Calculated properties

PBEsol+SOC gives the (100) surface plane of tetragonal Fe2Ni2Pd [P4/mbm] (6.7 Å thick layer) a WF of 4.5 eV.
HSE12s gives the (110) surface of Hf4CN3 [P4/mmm] (11.3 Å film) a WF of 2.2 eV.
r2SCAN meta-GGA predicts that the (10-11) surface of Ti7Ni6 [R-3m] (12.3 Å film) has a WF of 4.0 eV.
r²SCAN+rVV10 predicts that the (10-10) surface plane of trigonal Au6Ca2Sb [P-3m1] (22.0 Å thick layer) has a WF of 3.9 eV.
r2SCAN meta-GGA predicts that the (11-20) surface of LiRuO3 [R3c] (7.5 Å film) has a WF of 5.8 eV.
DFT-LDA predicts that the (010) surface plane of monoclinic NSSc4 [C2/m] (6.7 Å thick layer) has a WF of 3.1 eV.
BLYP predicts that the (11-20) surface plane of hexagonal PPdSr [P-6m2] (8.2 Å thick layer) has a WF of 2.8 eV.
PBEsol+D3 gives the (0001) surface plane of hexagonal tin [P63/mmc] (hydrogen-terminated film, 15.1 Å thick) a WF of 4.3 eV.
DFT (PBEsol) gives a freestanding sheet of CF2Ti2 a WF of 4.7 eV.
LDA+SOC gives the (001) surface of V2MoGe6 [C222] (6.6 Å film) a WF of 4.5 eV.
DFT-LDA gives the (100) surface plane of tetragonal C2HfTa [P4/nmm] (4.8 Å thick layer) a WF of 4.1 eV.
r²SCAN+SOC gives the (100) surface plane of orthorhombic CaGa2Mg5 [Immm] (10.1 Å thick layer) a WF of 3.4 eV.